First-principles data

Formula & System & Method & Remark & Result \\
\hline
single gas-phase pair of neutral P and Sr atoms & lowest-energy state found, classical scattering from the repulsive branch, as a function of c.m. collision energy & scalar-relativistic CCSD(T) & not checked against measurements & elastic momentum-transfer cross section Q$_{m}$ at 100 eV 4.06 Å²; elastic momentum-transfer cross section Q$_{m}$ at 300 eV 2.36 Å²; elastic momentum-transfer cross section Q$_{m}$ at 1000 eV 1.11 Å²; elastic momentum-transfer cross section Q$_{m}$ at 3000 eV 0.522 Å² \\
low-cristobalite SiO$_{2}$ (101) facet terminated by single silanols at 4.9/nm² & O atom (in C9H17HfN2O3; bonded to O and C; accepting an H bond from O) of the adsorbed product of the step O-Hf(C5H5)(NMe2)2* + O3 → O-Hf(C5H5)(NMe2)(NMeCH2-OOOH)* (earlier: HfCp(NMe2)3 binds at O-H and loses NMe2 as HNMe2), surface coverage 0.61 nm⁻² & PBEsol ΔSCF on r2SCAN+rVV10 geometries & not checked against measurements; the product may have lower forms; less sure, as electrons probably drifted into a level that the hole pulls down & O 1s core-electron binding energy shift (ΔCEBE) relative to O bound to O in an isolated O$_{3}$ molecule -2.56 eV \\